Computed values

- Sr4Hf3SnO12 (P-1), O vacancy, site 2i at 0.43 0.51 0.75: HSE06 hybrid DFT (remark: further charges may be stable) (+2/0) thermodynamic transition level above the valence band edge 2.99 eV, (+2/0) thermodynamic transition level below the conduction band edge 2.94 eV
- AuYGe (P63mc, No. 186), (10-12)-oriented surface, terminated by Au over Ge and 2 Y and, on the other side, terminated by Ge over Au and 2 Y: r2SCAN meta-GGA avg. surface energy γ_s 1.14 J/m2, mean tensile surface stress averaged over in-plane directions 1.1 N/m
- Cu2BiLaO2S2 (P4mm, No. 99), H_i center, under the most favorable growth conditions for the defect: r2SCAN with HSE06 band edges formation energy with the Fermi level at midgap 1.18 eV
- SrNb2V2O11 (Cm): r2SCAN meta-GGA minimum vanadium–oxygen bond distance d_min 1.63 Å, minimum niobium–oxygen bond distance d_min 1.90 Å, minimum strontium–oxygen bond distance d_min 2.57 Å
- ZnSrO2 (Pnma, No. 62), Zn vacancy (V_Zn) diffusion, ion charge: 2, path: the easiest that leads in all three directions: r2SCAN on a learned potential's paths migration energy for three-dimensional diffusion 4.15 eV
- Nb3B4 (Immm, No. 71), neutral V_B center, Wyckoff position 4i (0, 0, 0.44), B-rich limit: r2SCAN meta-GGA E_form 1.47 eV
- hexagonal La2O3 (P-3m1), Ge on La's site next to Ge on La's site: HSE06 hybrid DFT (remark: some electrons of Ge_La–Ge_La(-4) may be the host's own; Ge_La–Ge_La(-4) may not be converged; the host may rearrange around Ge_La–Ge_La(-4)) (-2/-4) thermodynamic transition level above the valence band edge 4.70 eV, (-2/-4) thermodynamic transition level below the conduction band edge 0.61 eV
- AsTeBr (P3m1, No. 156): r2SCAN+rVV10 V/N 28.7 Å³/atom
- GeAs2O4 (P21/c), N on O's site, site 4e at 0.17 0.23 0.81, in the growth that favours it most: r2SCAN with HSE06 band edges formation energy with the Fermi level at midgap 1.51 eV
- β-WSi2, Ga_Si center: DD-RSH-CAM (0/-1) thermodynamic transition level above the valence band edge 0.00 eV, (0/-1) thermodynamic transition level below the conduction band edge 0.26 eV
- ordered Mg0.5Cd0.5O (R3m, No. 160), small electron polaron: r2SCAN meta-GGA (remark: no self-trapped carrier was found) trapping energy E_trap 0.00 eV
- ordered Hg0.75Cd0.25S (I-42m, No. 121), (110)-oriented surface, terminated by Hg2S2 over HgCdS2, from the bulk band edges: r2SCAN+rVV10 EA 5.80 eV